crystal & symmetry & system & method & remark & result \\
\hline
trigonal Zr$_{3}$S$_{2}$Se$_{4}$ & P3m1, no. 156 & - & r2SCAN+rVV10 & - & hole conductivity effective mass (directional harmonic mean) 0.293 m_0 \\
trigonal B$_{3}$N$_{2}$P & P3m1, no. 156 & - & MACE-MPA-0 (machine-learned potential) & - & C44 160.2 GPa; Poisson's ratio from the Hill-averaged bulk and shear moduli 0.278; Vickers hardness predicted by an empirical model 20.40 GPa; speed of sound (longitudinal, polycrystalline) 11.58 km s⁻¹; polycrystalline shear wave velocity 6.417 km s⁻¹; Debye temperature from elastic constants 1077 K \\
monoclinic ordered Sr$_{0.5}$Ca$_{0.5}$N$_{2}$ & C2, no. 5 & uniaxial strain ε = -1% along [010] & HSE06 & - & lowest q = 0 optical phonon frequency ν$_{opt}$ (minus sign if imaginary) 129.1 1/cm \\
triclinic LiTe & P$\bar{1}$, no. 2 & - & PBEsol & - & V/N 26.7 Å^3/atom \\
monoclinic Tl$_{2}$Fr$_{2}$I$_{3}$Br & Pm, no. 6 & - & PBEsol & - & ⟨ε$_{∞}$⟩ 4.025; isotropically averaged refractive index n(λ → ∞) 2.006 \\
orthorhombic PdCs$_{2}$F$_{3}$Cl & Amm2, no. 38 & - & PBEsol & - & lowest q = 0 optical phonon frequency ν$_{opt}$ (minus sign if imaginary) 50.88 1/cm \\
tetragonal Ga$_{3}$NSb$_{2}$ & I$\bar{4}$m2, no. 119 & fixed In$_{3}$NSb$_{2}$ cell & r2SCAN & - & average distance from each atom to its closest neighbor 2.553 Å; mean distance between the Ga site and its first-shell neighbors 2.553 Å \\
tetragonal Ga$_{2}$ZnSiAs$_{4}$ & I$\bar{4}$2m, no. 121 & under biaxial strain of -2% in the (100) plane & HSE06 & - & length of lattice vector c 10.93 Å; calculated density 5.074 g/cm3; average distance from each atom to its closest neighbor 2.385 Å; shortest Si nearest-neighbour distance 2.350 Å; maximum first-shell bond length around silicon 2.350 Å; out-of-plane strain ε$_{⊥}$ for the (100) orientation 1.709 % \\
monoclinic InY$_{5}$N$_{6}$ & P2/m, no. 10 & - & PET-OMat-S (machine-learned potential) & - & V/N 14.5 Å^3/atom \\
AlB2-type zirconium diboride & P6/mmm, no. 191 & uniaxial strain ε = -0.8% along [1$\bar{1}$00] & r2SCAN & without LO-TO splitting & highest optical phonon frequency at Γ 797 1/cm \\
Y3NiCu2Al3 & P-62m & - & r2SCAN & - & E$_{form}$ -0.54 eV per atom \\
Na2Au2Se3S & Amm2 & - & HLE17 & - & hole conductivity effective mass (directional harmonic mean) 1.060 m_0 \\
triclinic TiHf$_{2}$SeS$_{5}$ & P1, no. 1 & - & rVV10 & - & V/N 22.3 Å^3/atom \\
rhombohedral RbBrCl$_{2}$ & R$\bar{3}$m, no. 166 & - & HISS & - & V/N 31.2 Å^3/atom \\
orthorhombic Ga$_{3}$InNP$_{2}$As & Pmm2, no. 25 & under biaxial strain of +3% in the (001) plane & SCAN & - & calculated lowest direct bandgap 0.260 eV \\
orthorhombic BiNO$_{2}$F$_{6}$ & Cmmm, no. 65 & - & HSE06+D3 & - & calculated lowest direct bandgap 5.310 eV \\